Computed values

AgVWO₆ in #163 / r²SCAN (remark: has imaginary modes) / most negative phonon frequency: -199 cm^-1 / max. phonon frequency: 799 cm^-1
α-EuB₃O₆ / r²SCAN (remark: has imaginary modes) / most negative phonon frequency: -37 cm^-1
Sr₂NdCu₂NbO₈ in #140 / r²SCAN (remark: has imaginary modes) / most negative phonon frequency: -100 cm^-1 / max. phonon frequency: 851 cm^-1
CaYCuSe₂S in #63 / r²SCAN (remark: has imaginary modes) / most negative phonon frequency: -16 cm^-1 / max. phonon frequency: 289 cm^-1 / highest long-wavelength LO phonon frequency ω_LO: 289 cm^-1
BaCu2Ge3O9·H2O in Cmcm / r²SCAN (remark: has imaginary modes) / most negative phonon frequency: -42 cm^-1 / max. phonon frequency: 3419 cm^-1 / highest long-wavelength LO phonon frequency ω_LO: 3419 cm^-1
ZnCrSiO₅ in #2 / r²SCAN+U (remark: has imaginary modes) / most negative phonon frequency: -76 cm^-1
CsCdZnF₆ in #74 / r²SCAN (remark: has imaginary modes) / most negative phonon frequency: -39 cm^-1
post-perovskite alumina / r²SCAN (remark: has imaginary modes) / most negative phonon frequency: -155 cm^-1 / max. phonon frequency: 918 cm^-1 / highest long-wavelength LO phonon frequency ω_LO: 918 cm^-1
Ba₂NbO₃N in #63 / r²SCAN (remark: has imaginary modes) / most negative phonon frequency: -192 cm^-1 / max. phonon frequency: 918 cm^-1 / highest long-wavelength LO phonon frequency ω_LO: 918 cm^-1
CsCaHfF₇ in #63 / r²SCAN (remark: has imaginary modes) / most negative phonon frequency: -11 cm^-1 / max. phonon frequency: 580 cm^-1 / highest long-wavelength LO phonon frequency ω_LO: 578 cm^-1
lithium osmate in #167 / r²SCAN (remark: has imaginary modes) / most negative phonon frequency: -152 cm^-1 / max. phonon frequency: 780 cm^-1
Mg₂(O₂)F₅ in #65 / r²SCAN (remark: has imaginary modes) / most negative phonon frequency: -64 cm^-1 / max. phonon frequency: 1792 cm^-1
InCr₃VTe₈ in #160 / r²SCAN+rVV10 (remark: has imaginary modes) / most negative phonon frequency: -41 cm^-1
cadmium hexafluorozirconate in #225 / r²SCAN (remark: has imaginary modes) / most negative phonon frequency: -19 cm^-1 / max. phonon frequency: 645 cm^-1
CaThBr₆ in #51 / r²SCAN+rVV10 (remark: has imaginary modes) / most negative phonon frequency: -19 cm^-1 / max. phonon frequency: 213 cm^-1 / highest long-wavelength LO phonon frequency ω_LO: 213 cm^-1
Y₃Pt₂Ga₉ in #71 / r²SCAN (remark: has imaginary modes) / most negative phonon frequency: -38 cm^-1 / max. phonon frequency: 256 cm^-1
BaAl2O4 in P6322 / r²SCAN (remark: has imaginary modes) / most negative phonon frequency: -62 cm^-1 / max. phonon frequency: 980 cm^-1 / highest long-wavelength LO phonon frequency ω_LO: 980 cm^-1
cesium sodium bismuth chloride in #225 / r²SCAN+rVV10 (remark: has imaginary modes) / most negative phonon frequency: -18 cm^-1 / max. phonon frequency: 297 cm^-1
Bi₂Ge₂O₇ in #12 / r²SCAN (remark: has imaginary modes) / most negative phonon frequency: -60 cm^-1 / max. phonon frequency: 945 cm^-1 / highest long-wavelength LO phonon frequency ω_LO: 945 cm^-1